DFT results

crystal  space group  functional  result
Co2TiIn  P4/mmm  r2SCAN  mean Co Bader volume 15.0 Å3; mean Ti Bader volume 9.6 Å3; mean In Bader volume 17.4 Å3
triclinic C4H12N2O13Sr2  P-1, #2  r²SCAN+rVV10  mean Sr Bader volume 16.3 Å3; mean C Bader volume 7.9 Å3; mean O Bader volume 16.5 Å3; mean N Bader volume 6.0 Å3; mean H Bader volume 4.5 Å3
monoclinic SbP2O7  P21, #4  r2SCAN  mean Sb Bader volume 12.0 Å3; mean P Bader volume 2.9 Å3; mean O Bader volume 16.6 Å3
monoclinic SrMnI4  C2/m, #12  r²SCAN+U+rVV10  mean Sr Bader volume 20.0 Å3; mean Mn Bader volume 14.3 Å3; mean I Bader volume 50.4 Å3